ScBeAlC2 (P3m1) was studied in r2SCAN, where its E_f equals -0.54 eV per atom.
Within r2SCAN, monoclinic ScNbO₄ (P2₁/c) (without spin polarization) is found to have an E_f of -3.32 eV per atom.
BaNiAs (Cmce) was studied in PBEsol, where its E_f equals -0.81 eV per atom.
monoclinic Cs₈S₁₁ (Pm) was studied in r2SCAN+rVV10, where its E_f equals -1.02 eV per atom.
Heusler ScNi₂Al was studied in r2SCAN, where its E_f equals -0.62 eV per atom.
Er2RhIrGa4 (Amm2) was studied in r2SCAN, where its E_f equals -0.85 eV per atom.
Within r2SCAN+rVV10, cubic LiMgPdSb (F4̄3m) is found to have an E_f of -0.60 eV per atom.
Within r2SCAN, LiSbO3 (Fddd) is found to have an E_f of -1.84 eV per atom.
Within r2SCAN, orthorhombic NiPdGe₂ (Pmn2₁) is found to have an E_f of -0.30 eV per atom.
hexagonal PtB (P6₃/mmc) was studied in PBE, where its E_f equals 0.07 eV per atom.
cubic BaAuBi (F4̄3m) was studied in r2SCAN, where its E_f equals -0.77 eV per atom.
Within r2SCAN, monoclinic Ta₂MoBeB₅ (C2) is found to have an E_f of -0.58 eV per atom.
orthorhombic W₃B₂ (Cmmm) (without spin polarization) was studied in r2SCAN, where its E_f equals -0.28 eV per atom.
cubic La₂Pt₂O₇ (Fd3̄m) was studied in LDA, where its E_f equals -2.25 eV per atom.
Within r2SCAN, Pd3Ga4 (R-3m) is found to have an E_f of -0.52 eV per atom.
tetragonal CaSeO₄ (I4₁/a) was studied in r2SCAN, where its E_f equals -1.81 eV per atom. Measurements on CaSeO4 (phase not stated) find a formation enthalpy of -265.25 kcal/mol (298 K).